First-principles data

## amorphous SiO2 with 4.1 OH per nm², In atom (bonded to 3 C, and to O of the surface) of intact adsorbed InMe3, coverage 0.69 per nm²
HSE06 ΔSCF on r2SCAN+rVV10 geometries results
remark: its lab check passed, but had no case like this; one small patch, and a learned potential made the glass; the surface is metastable, as it has a lower form; its calibration, in a metal, may not carry over
In 3d5/2 XPS peak position on a binding-energy scale zeroed at the adsorbate-free surface's vacuum level and calibrated with one measured line: 449.68 eV

## amorphous InGaZnO4 of low density (5.24 g/cm³), In atom (bonded to 5 O; to 4 O without the defect; 2.88 Å from the defect) at interstitial H (charge -1; as a hydroxyl; nearest metals Ga at 2.6 Å, In at 2.7 Å, In at 2.7 Å, In at 2.9 Å and Zn at 3.0 Å)
LAK on r2SCAN geometries results
remark: such values missed their lab check, which had only other elements; a learned potential made the glass; metals trap two of the electrons, and in HSE06 such forms are almost never as stable as charge +1; includes a lasting rearrangement of the glass; the sign means little, as η is near 1
C_Q(¹¹⁵In): 243 MHz